DFT results

The (11-20) surface of Hg2STe (space group R3m) (8.8 Å film) was studied in r2SCAN+D4, where its calculated energy gap equals 0.99 eV.
The neutral N vacancy (V_N) (site 2 of 6) in trigonal In₄GaAlN₆ (space group P3m1) (periodic cell with 36 atoms) was studied in RPBE, where its calculated widest band gap in the vicinity of the Fermi level equals 0.651 eV and its calculated occupied-unoccupied gap equals 0.000 eV.
The (112̄0) face of trigonal B₂NP (space group P3m1) (5.8 Å thick film) was studied in HSE06@PBE, where its calculated energy gap equals 1.64 eV.
A neutral Co-on-Fe antisite in VFeCoSi (space group F-43m) (32-atom cell) was studied in GGA-PBE, where its mean density of states in a window of roughly ±0.4 eV centred on EF equals 0.676 states/eV per atom, its spin polarization near EF equals 56.65 %, its cell spin magnetic moment equals 16.38 μB and its largest atomic spin magnetic moment equals 1.171 μB.
Within r²SCAN, the (010) face of orthorhombic LaAu (space group Cmcm) (5.7 Å thick film) (remark: doubtful: it includes the strain energy of another functional's geometry) is found to have a specific surface energy of 0.75 J m-2.
Within SCAN, a neutral La antisite on the Ba site (La_Ba) in monoclinic Ba₂LaTaO₆ (space group C2/m) (periodic cell with 30 atoms) is found to have a calculated widest band gap in the vicinity of the Fermi level of 4.212 eV and a calculated occupied-unoccupied gap of 0.000 eV.
The (112̄0) face of rhombohedral Pb₂SeTe (space group R3̄m) (6.6 Å thick film) was studied in LDA, where its specific surface energy equals 0.61 J m-2.
monoclinic In₄Se₃S (space group Pm) was studied in GGA-PBEsol (remark: doubtful), where its static k value equals 22.8.